Compound; Space group; Functional; Remark; Result
As3CdIn2PSn; #8; r2SCAN meta-GGA; doubtful: the gap is so narrow that the bands may be inverted; orientationally averaged effective hole mass (harmonic average) 0.052 mₑ
Al3GaSb2As2; Amm2; DFT-LDA; -; orientationally averaged effective hole mass (harmonic average) 0.153 mₑ
Mg6Se4TeS; Cm; SCAN+rVV10; -; "orientationally averaged effective hole mass (harmonic average) 0.586 mₑ; mixing energy relative to Mg3Se2Te and Mg3Se2S in the P3m1 structure 2.389 meV/atom"
Pb2Sn6Se5S3; Cm; DFT-LDA; -; orientationally averaged effective hole mass (harmonic average) 0.190 mₑ
Cs4O5Sb2; #8; r2SCAN meta-GGA; -; orientationally averaged effective hole mass (harmonic average) 1.981 mₑ
LiN4NbSc2; #42; r2SCAN+D3(BJ); -; orientationally averaged effective hole mass (harmonic average) 0.916 mₑ
Cd5HgS3SeTe2; #8; r2SCAN meta-GGA; -; "orientationally averaged effective hole mass (harmonic average) 0.268 mₑ; mixing energy relative to Cd5HgS3Te3 and Cd5HgS3Se3 in the Cm structure -4.777 meV/atom"
AgRbS3; #15; r2SCAN meta-GGA; -; orientationally averaged effective hole mass (harmonic average) 1.739 mₑ
BiCd2Sb3Sr4; #8; DFT (PBEsol); -; "orientationally averaged effective hole mass (harmonic average) 0.141 mₑ; mixing energy relative to Sr2CdSb2 and Sr2CdBi2 in the Cmc21 structure 0.950 meV/atom"
MgHgO2; C2/c; DFT (PBEsol); -; "orientationally averaged effective hole mass (harmonic average) 1.043 mₑ; Hill shear modulus 40.86 GPa; Hill Young's modulus EH 107.8 GPa; Poisson's ratio (Hill) 0.319; vL (polycrystal) 4.329 km s⁻¹"
Pb5S3Te2; R-3m; rSCAN; -; orientationally averaged effective hole mass (harmonic average) 0.172 mₑ
InS3Sc; #11; r2SCAN+rVV10; -; orientationally averaged effective hole mass (harmonic average) 0.647 mₑ
HfTiSnS6; Cm; r2SCAN+D3(BJ); -; orientationally averaged effective hole mass (harmonic average) 0.901 mₑ
MgCu2SiTeS3; Pmn21; DFT (PBEsol); doubtful; orientationally averaged effective hole mass (harmonic average) 0.655 mₑ
Al2AsN; Cm; SG4; doubtful; orientationally averaged effective hole mass (harmonic average) 0.571 mₑ
F7RbTl2; #65; DFT (PBEsol); doubtful; orientationally averaged effective hole mass (harmonic average) 3.308 mₑ